First-principles data

Crystal, System, Method, Remark, "low-frequency dielectric constant for E ⊥ c, clamped cell", ε33^S (static)
wurtzite-structure AlN with 6.25% cation-site occupancy by silicon and 2.08% charge-compensating metal-site vacancies, "(0001) film, in-plane biaxial strain +1%, a single quasi-random Al44Si3N48 configuration", r²SCAN, not checked against measurements, 8.11, 9.52
"B and Lu co-doped wurtzite AlN (4.17% and 4.17% of cation sites, respectively)", "relaxed lattice parameters and positions (zero stress), one Al44B2Lu2N48 SQS, no configurational averaging", HSE06, -, 8.23, 9.55
wurtzite AlN with Ca on 4.17% of the cation sites and Sn on 4.17% of the cation sites, "stress-free, one quasi-random Al44Ca2Sn2N48 cell", LDA, -, 8.45, 10.12
wurtzite Al0.67Sc0.33N with Ca on 2.08% of the cation sites and Ti on 2.08% of the cation sites, "stress-free, one quasi-random Al30Sc16TiCaN48 cell", r²SCAN, -, 9.73, 13.39
"Zn and Hf co-doped wurtzite AlN (16.7% and 16.7% of cation sites, respectively)", "(0001) film, in-plane biaxial strain +2%, a single quasi-random Al32Zn8Hf8N48 configuration", r²SCAN+rVV10, not checked against measurements, 9.84, 14.09
wurtzite AlN with Gd on 33.3% of the cation sites, "(0001) film at +2% biaxial strain, one quasi-random Al32Gd16N48 cell", PBEsol, not checked against measurements, 11.70, 15.72
wurtzite AlN containing 16.7 at.% yttrium relative to total cations, "relaxed lattice parameters and positions (zero stress), one Al40Y8N48 SQS, no configurational averaging", HSE06, -, 9.01, 11.34
wurtzite AlN with Zn on 4.17% of the cation sites and Si on 4.17% of the cation sites, "stress-free, one quasi-random Al44Zn2Si2N48 cell", PBEsol, -, 8.42, 9.94
wurtzite AlN containing 16.7 at.% lanthanum relative to total cations, "(0001) film, in-plane biaxial strain +2%, a single quasi-random Al40La8N48 configuration", r²SCAN, not checked against measurements, 11.70, 13.49
wurtzite Al0.67Sc0.33N with Mg on 12.5% of the cation sites and compensating vacancies on 4.17% of the N sites, "stress-free, one quasi-random Al26Sc16Mg6N46 cell", PBEsol, -, 10.47, 16.30
wurtzite Al0.75Sc0.25N containing 8.33 at.% yttrium relative to total cations, "(0001) film, in-plane biaxial strain +2%, a single quasi-random Al32Sc12Y4N48 configuration", r²SCAN, not checked against measurements, 10.08, 14.86
wurtzite AlN with Zn on 8.33% of the cation sites and Si on 8.33% of the cation sites, "(0001) film at +3% biaxial strain, one quasi-random Al40Zn4Si4N48 cell", PBEsol, not checked against measurements, 9.35, 11.03
"Sr and Si co-doped wurtzite AlN (12.5% and 12.5% of cation sites, respectively)", "relaxed lattice parameters and positions (zero stress), one Al36Sr6Si6N48 SQS, no configurational averaging", HSE06, -, 9.30, 10.22
wurtzite ZnO, (0001) film at +3% biaxial strain, r²SCAN, not checked against measurements, 9.49, 10.49
"Ca and Ti co-doped wurtzite AlN (8.33% and 8.33% of cation sites, respectively)", "(0001) film, in-plane biaxial strain +1%, a single quasi-random Al40Ca4Ti4N48 configuration", r²SCAN, not checked against measurements, 9.22, 11.62
"Ca and Zr co-doped wurtzite AlN (8.33% and 8.33% of cation sites, respectively)", "(0001) film, in-plane biaxial strain +1%, a single quasi-random Al40Ca4Zr4N48 configuration", LDA, not checked against measurements, 9.52, 12.23
wurtzite Al0.75Sc0.25N with Y on 8.33% of the cation sites, "stress-free, one quasi-random Al32Sc12Y4N48 cell", PBEsol, -, 10.27, 14.24
"wz-AlN with B on 16.7% of all cation sites, added plane by plane to adjacent (0001) layers", fully relaxed Al40B8N48 supercell, r²SCAN, -, 8.51, 9.46
wurtzite AlN containing 41.7 at.% gadolinium relative to total cations, "relaxed lattice parameters and positions (zero stress), one Al28Gd20N48 SQS, no configurational averaging", PBEsol, -, 12.08, 14.93
wurtzite Ga0.75Sc0.25N with B on 4.17% of the cation sites, "stress-free, one quasi-random Ga34Sc12B2N48 cell", r²SCAN+rVV10, not checked against measurements, 10.63, 13.09
wurtzite Ga0.75Sc0.25N containing 2.08 at.% lanthanum relative to total cations, "relaxed lattice parameters and positions (zero stress), one Ga35Sc12LaN48 SQS, no configurational averaging", r²SCAN, not checked against measurements, 10.87, 13.16
wurtzite AlN with Sb on 8.33% of the cation sites, "stress-free, one quasi-random Al44Sb4N48 cell", HSE06, -, 10.36, 11.85
wurtzite Ga0.75Sc0.25N containing 12.5 at.% boron relative to total cations, "relaxed lattice parameters and positions (zero stress), one Ga30Sc12B6N48 SQS, no configurational averaging", PBEsol, not checked against measurements, 13.26, 15.20
wurtzite ZnO with Li on 16.7% of the cation sites and Al on 16.7% of the cation sites, "stress-free, one quasi-random Zn32Li8Al8O48 cell", r²SCAN+rVV10, not checked against measurements, 8.42, 9.16
wurtzite-structure Al0.75Sc0.25N with 6.25% anion-site occupancy by oxygen and 2.08% charge-compensating metal-site vacancies, "(0001) film, in-plane biaxial strain -3%, a single quasi-random Al35Sc12N45O3 configuration", PBEsol, not checked against measurements, 9.12, 11.23
wurtzite ZnO containing 8.33 at.% calcium relative to total cations, "relaxed lattice parameters and positions (zero stress), one Zn44Ca4O48 SQS, no configurational averaging", LDA, not checked against measurements, 9.00, 10.05
wurtzite AlN containing 4.17 at.% indium relative to total cations, "relaxed lattice parameters and positions (zero stress), one Al46In2N48 SQS, no configurational averaging", r²SCAN, -, 7.93, 9.33
wurtzite GaN containing 25 at.% dysprosium relative to total cations, "relaxed lattice parameters and positions (zero stress), one Ga36Dy12N48 SQS, no configurational averaging", r²SCAN, not checked against measurements, 11.10, 13.46
wurtzite GaN containing 8.33 at.% lutetium relative to total cations, "(0001) film, in-plane biaxial strain -1%, a single quasi-random Ga44Lu4N48 configuration", r²SCAN, not checked against measurements, 9.64, 10.99
wurtzite Ga0.75Sc0.25N with B on 8.33% of the cation sites, "stress-free, one quasi-random Ga32Sc12B4N48 cell", PBEsol, not checked against measurements, 11.84, 13.44
"Li and B co-doped wurtzite ZnO (16.7% and 16.7% of cation sites, respectively)", "relaxed lattice parameters and positions (zero stress), one Zn32Li8B8O48 SQS, no configurational averaging", LDA, not checked against measurements, 9.17, 10.36
wurtzite Zn0.67Mg0.33O containing 16.7 at.% beryllium relative to total cations, "relaxed lattice parameters and positions (zero stress), one Zn24Mg16Be8O48 SQS, no configurational averaging", HSE06, not checked against measurements, 7.47, 8.62